Calculations on HfI<sub>6</sub>Li<sub>2</sub> in R-3 with TASK yield a m<sub>e</sub>* of 1.84 m0. Calculations on Al<sub>2</sub>CuKSe<sub>4</sub> in I-4 with GGA-PBEsol yield a formation enthalpy of -0.71 eV/atom. Calculations on ordered BiSbS<sub>0.5</sub>Se<sub>0.5</sub>Te<sub>2</sub> in Cm (uniaxial [001] strain of -1%) with rVV10 (remark: without LO-TO splitting) yield a top zone-centre optical mode of 197 1/cm. With DFT-LDA, we obtain for C<sub>4</sub>PbSi<sub>4</sub>Sn in P3m1 (in the unit cell of GeSi<sub>4</sub>C<sub>4</sub>Sn) a DOS within ~0.2 eV of E<sub>F</sub> of 0.346 states/eV per atom.